formula, system, functional, remark, result
gaseous TeBr2⁻, "doublet, anion of: tellurium dibromide", ωB97X-D3(BJ), -, Hirshfeld charge on the Te atom -0.09 e; Hirshfeld charge on each Br atom -0.46 e; Hirshfeld spin population on the Te atom 0.82; Hirshfeld spin population on each Br atom 0.09
gaseous TeCl(OiPr)⁻, "doublet, anion of: chloro(isopropoxo)tellurium", ωB97X-D3(BJ), -, Hirshfeld charge on the Te atom -0.03 e; Hirshfeld charge on the Cl atom -0.57 e; Hirshfeld charge on the isopropoxo ligand -0.40 e; Hirshfeld spin population on the Te atom 0.82; Hirshfeld spin population on the Cl atom 0.05; Hirshfeld spin population on the isopropoxo ligand 0.13
gaseous TeO2F, name: fluorodioxotellurium, ωB97X-D3(BJ), -, Hirshfeld charge on the Te atom 0.77 e; least positive Hirshfeld charge on one O atom -0.40 e; most positive Hirshfeld charge on one O atom -0.16 e; Hirshfeld charge on the F atom -0.22 e; Hirshfeld spin population on the Te atom 0.04; lowest Hirshfeld spin population on one O atom 0.06
gaseous TeH(vinyl)⁻, "doublet, anion of: hydrido(vinyl)tellurium", ωB97X-D3(BJ), the ion is at best metastable, Hirshfeld charge on the Te atom -0.46 e; Hirshfeld charge on the lone H on the central Te -0.17 e; Hirshfeld charge on the vinyl ligand -0.38 e; Hirshfeld spin population on the Te atom 0.43; Hirshfeld spin population on the lone H on the central Te 0.27; Hirshfeld spin population on the vinyl ligand 0.31
gaseous TeH(OMe)⁻, "doublet, anion of: hydrido(methoxo)tellurium", ωB97X-D3(BJ), -, Hirshfeld charge on the Te atom -0.40 e; Hirshfeld charge on the lone H on the central Te -0.04 e; Hirshfeld charge on the methoxo ligand -0.56 e; Hirshfeld spin population on the Te atom 0.68; Hirshfeld spin population on the lone H on the central Te 0.01; Hirshfeld spin population on the methoxo ligand 0.31
gaseous TeO(OH)⁺, "singlet, cation of: hydroxooxotellurium", ωB97X-D3(BJ), -, Hirshfeld charge on the Te atom 1.16 e; Hirshfeld charge on the lone O on the central Te -0.21 e; Hirshfeld charge on the hydroxo ligand 0.05 e
gaseous TeH, name: tellurium monohydride, ωB97X-D3(BJ), -, Hirshfeld charge on the Te atom 0.00 e; Hirshfeld charge on the H atom 0.00 e; Hirshfeld spin population on the Te atom 0.98; Hirshfeld spin population on the H atom 0.02
gaseous TeMe, name: methyltellurium, ωB97X-D3(BJ), -, Hirshfeld charge on the Te atom 0.02 e; Hirshfeld charge on the methyl ligand -0.02 e; Hirshfeld spin population on the Te atom 0.95; Hirshfeld spin population on the methyl ligand 0.05